4H-SiC, tungsten interstitial, 4H polytype, charge +3, spin 1/2, about Cs symmetry, nucleus: C with 4 Si at 1.83 to 1.90 Å, 3.94 Å from the atom with the most spin, mean of 2 alike by DD-PBE0 on HSE06 geometries -> ¹³C Fermi contact term a 14.6 MHz, axial component b of the carbon-13 hyperfine tensor (A∥ = a + 2b) 1.81 MHz, site spin magnetisation (Voronoi-cell integration) 0.016 electrons